DFT results

amorphous In-Ga-Zn oxide (In:Ga:Zn = 4:1:1), In atom (bonded to 5 O; 3.68 Å from the defect) at an O vacancy holding one H (charge -1; as H on metal; the missing O was bonded to 3 In and 1 Ga; nearest metals In at 2.2 Å, In at 2.2 Å, Ga at 2.6 Å, In at 2.9 Å and In at 3.0 Å) | DFT (r2SCAN) (remark: such values missed their lab check, which had only other elements; a learned potential made the glass; metals trap two of the electrons, and in HSE06 such forms are almost never as stable as charge +1; includes a lasting rearrangement of the glass) | ¹¹⁵In quadrupolar coupling constant C_Q 285 MHz | asymmetry η_Q of the quadrupole coupling tensor 0.78
amorphous In2O3, In atom (bonded to 5 O at 2.08 to 2.22 Å), defect-free, quenched sample 4 | HSE06 on r2SCAN geometries (remark: such values missed their lab check, which had only other elements; a learned potential made the glass) | ¹¹⁵In quadrupolar coupling constant C_Q 195 MHz
amorphous InGaZnO4, In atom (bonded to 6 O; 2.54 Å from the defect) at interstitial H (charge -1; as a hydroxyl; nearest metals Zn at 2.1 Å, Ga at 2.4 Å, In at 2.5 Å, Zn at 2.6 Å and Zn at 2.7 Å) | HSE06 on r2SCAN geometries (remark: such values missed their lab check, which had only other elements; a learned potential made the glass; metals trap two of the electrons, and in HSE06 such forms are almost never as stable as charge +1; includes a lasting rearrangement of the glass) | ¹¹⁵In quadrupolar coupling constant C_Q -272 MHz
amorphous In-Zn-O with In:Zn = 1:3, In atom (bonded to 6 O at 2.13 to 2.32 Å), defect-free, melt-quenched sample 3 | HSE06 on r2SCAN geometries (remark: such values missed their lab check, which had only other elements; a learned potential made the glass) | ¹¹⁵In quadrupolar coupling constant C_Q -173 MHz
amorphous In-Ga-Zn oxide (In:Ga:Zn = 3:1:1), In atom (bonded to 5 O; 3.98 Å from the defect) at an O vacancy holding two H (charge +2; as one H on metal and a hydroxyl; the missing O was bonded to 3 In; nearest metals In at 1.8 Å, In at 2.5 Å, In at 2.7 Å, Zn at 3.3 Å and In at 3.5 Å) | HSE06 on r2SCAN geometries (remark: such values missed their lab check, which had only other elements; a learned potential made the glass) | ¹¹⁵In quadrupolar coupling constant C_Q -238 MHz
amorphous 10:1:1 indium-gallium-zinc oxide, In atom (bonded to 6 O; 2.72 Å from the defect) at interstitial H (charge -1; as a hydroxyl; nearest metals In at 2.6 Å, Ga at 2.7 Å, In at 2.7 Å, In at 3.1 Å and Zn at 3.2 Å) | LAK on r2SCAN geometries (remark: such values missed their lab check, which had only other elements; a learned potential made the glass; metals trap two of the electrons, and in HSE06 such forms are almost never as stable as charge +1; includes a lasting rearrangement of the glass; the sign means little, as η is near 1) | ¹¹⁵In quadrupolar coupling constant C_Q -114 MHz
amorphous 2:1:2 indium-gallium-zinc oxide, In atom (bonded to 5 O at 2.03 to 2.23 Å), defect-free, melt-quenched sample 4 | r2SCAN with semicore states (remark: such values missed their lab check, which had only other elements; a learned potential made the glass) | ¹¹⁵In quadrupolar coupling constant C_Q -176 MHz
amorphous In-Ga-O with In:Ga = 1:1, In atom (bonded to 5 O and 1 H; to 5 O without the defect; 1.98 Å from the defect) at interstitial H (charge -1; as H on metal; nearest metals Ga at 1.7 Å, In at 2.0 Å, Ga at 3.3 Å, In at 3.3 Å and In at 3.4 Å) | DFT (r2SCAN) (remark: such values missed their lab check, which had only other elements; a learned potential made the glass; usually not the lowest form at this charge) | ¹¹⁵In quadrupolar coupling constant C_Q -210 MHz | asymmetry η_Q of the quadrupole coupling tensor 0.15